Calculated properties

CsBr2F in P4/mmm, #123 was studied in LDA, where its mean atomic volume equals 30 A^3/atom.
MnPt5 in C2/m, #12 was studied in PET-OMat-S (machine-learned potential) (remark: not the ground state), where its mean atomic volume equals 15 A^3/atom.
HfZrTiSe6 in Cm, #8 was studied in r2SCAN+D3(BJ), where its mean atomic volume equals 24 A^3/atom.
PbSnTe2 in R-3m, #166 was studied in r²SCAN, where its mean atomic volume equals 34 A^3/atom.
InGa6P2N2Sb3 in Cm was studied in PET-OMat-S (machine-learned potential), where its mean atomic volume equals 22 A^3/atom.
TiNi5 in Cmmm, #65 was studied in SevenNet-l3i5 (machine-learned potential), where its mean atomic volume equals 11 A^3/atom.
Ag3Cd in Pm-3m, #221 was studied in SevenNet-l3i5 (machine-learned potential), where its mean atomic volume equals 19 A^3/atom.
Within HSE06+D3, Sb2Bi2Se3Te3 in Cm, #8 is found to have a mean atomic volume of 31 A^3/atom.